{"formula": "orthorhombic GdScO₃", "sg": "Pnma, no. 62", "case": "-3% uniaxial strain along [001]", "xc": "HISS", "net moment [μB/atom]": 1.40}
{"formula": "Fe5Ga", "sg": "C2/m", "xc": "LDA", "net moment [μB/atom]": 1.87}
{"formula": "rhombohedral AgCuF₆", "sg": "R3̄, no. 148", "case": "-1.2% biaxial strain in the (11-20) plane", "xc": "r2SCAN+SOC", "net moment [μB/atom]": 0.00}
{"formula": "cubic Ra₂LaRuO₆", "sg": "Fm3̄m, no. 225", "xc": "r2SCAN+rVV10", "remark": "not the ground state", "net moment [μB/atom]": 0.30}
{"formula": "orthorhombic MnNi₅", "sg": "Cmmm, no. 65", "xc": "HSE06", "net moment [μB/atom]": 1.33}
{"formula": "tetragonal ScMn₂Si₂", "sg": "I4/mmm, no. 139", "xc": "PBEsol+SOC", "net moment [μB/atom]": 0.67}
{"formula": "wolframite-type NiWO₄", "case": "-0.75% biaxial strain in the (010) plane", "xc": "PBEsol", "remark": "not the ground state", "net moment [μB/atom]": 0.33}
{"formula": "tetragonal Sr₂Cr₃As₂O₂", "sg": "I4̄m2, no. 119", "case": "at 12 GPa", "xc": "HISS", "net moment [μB/atom]": 0.33}
{"formula": "rhombohedral MgCrF₆", "sg": "R3̄, no. 148", "xc": "LDA", "net moment [μB/atom]": 0.25}
{"formula": "cubic NbCoNiAl", "sg": "F4̄3m, no. 216", "case": "+1% uniaxial strain along [111]", "xc": "HSE06", "net moment [μB/atom]": 0.62}
{"formula": "FeBe3", "sg": "P4/mmm", "xc": "r2SCAN", "remark": "not the ground state", "net moment [μB/atom]": 0.00}
{"formula": "rhombohedral MnPtF₆", "sg": "R3̄, no. 148", "case": "+3% uniaxial strain along [11-20]", "xc": "HSE06", "net moment [μB/atom]": 0.00}
{"formula": "CsErS2", "sg": "R-3m", "xc": "HSE06", "net moment [μB/atom]": 0.75}
{"formula": "hexagonal Cr₂InB", "sg": "P6₃/mmc, no. 194", "xc": "r2SCAN", "net moment [μB/atom]": 0.70}
{"formula": "orthorhombic VZn₃", "sg": "Fmmm, no. 69", "xc": "HSE06", "net moment [μB/atom]": 0.64}
{"formula": "orthorhombic Mg₅TiSn₂", "sg": "C222, no. 21", "xc": "LDA", "net moment [μB/atom]": 0.07}
{"formula": "trigonal RuPt₃Ni₂", "sg": "P3m1, no. 156", "case": "on the lattice of RuCo3Ni2", "xc": "r2SCAN", "net moment [μB/atom]": 0.31}
{"formula": "monoclinic MgMn₃SeTe₃", "sg": "C2, no. 5", "case": "on the lattice of MgMn3STe3", "xc": "PBEsol", "net moment [μB/atom]": 0.00}
{"formula": "Cd2VO4", "sg": "C2/m", "xc": "PBEsol", "net moment [μB/atom]": 0.14}
{"formula": "SrMoF6", "sg": "C2/m", "xc": "OFR2", "net moment [μB/atom]": 0.25}
{"formula": "Heusler MnCo₂Si", "case": "+3% biaxial strain in the (110) plane", "expt.": "unstrained MnCo2Si (Fm-3m): saturation moment per atom 1.27 μB (ground state)", "xc": "r2SCAN", "net moment [μB/atom]": 1.25}
{"formula": "tetragonal CaFeO₄", "sg": "I4̄, no. 82", "case": "on the lattice of CaRuO4", "xc": "MS-PBEl", "net moment [μB/atom]": 0.00}
{"formula": "B19 TiAu", "sg": "Pmma, no. 51", "case": "-2% biaxial strain in the (100) plane", "xc": "PBEsol", "net moment [μB/atom]": 0.18}
{"formula": "orthorhombic CrFePt₂Pd₂Cu₂", "sg": "C222, no. 21", "xc": "optPBE-vdW", "remark": "not the ground state", "net moment [μB/atom]": 0.84}
{"formula": "L12 Mn₃Ge", "sg": "Pm3̄m, no. 221", "expt.": "Mn3Ge (D0_22, I4/mmm): saturation moment per atom 0.23 μB (298 K, composition Mn3.4Ge)", "xc": "LAK", "net moment [μB/atom]": 2.94}
{"formula": "Gd3RbTl2S6", "sg": "C2/m", "xc": "v2-sregTM", "net moment [μB/atom]": 1.75}
{"formula": "hexagonal FeB₂", "sg": "P6/mmm, no. 191", "xc": "LDA", "net moment [μB/atom]": 0.17}
{"formula": "rhombohedral Ti₆WO₁₂", "sg": "R3̄, no. 148", "xc": "LDA", "net moment [μB/atom]": 0.27}
{"formula": "tetragonal CaRuO₄", "sg": "I4₁/a, no. 88", "case": "+1% biaxial strain in the (001) plane", "xc": "optB88-vdW", "net moment [μB/atom]": 0.00}
{"formula": "rhombohedral CdMn₂TiO₆", "sg": "R3, no. 146", "xc": "N12-SX", "net moment [μB/atom]": 0.80}
{"formula": "Gd2CN2O2", "sg": "P-3m1", "xc": "optB88-vdW+U", "net moment [μB/atom]": 2.00}
{"formula": "tetragonal LaTi₂Ga₂", "sg": "I4/mmm, no. 139", "case": "on the lattice of LaSc2Ga2", "xc": "WC", "net moment [μB/atom]": 0.38}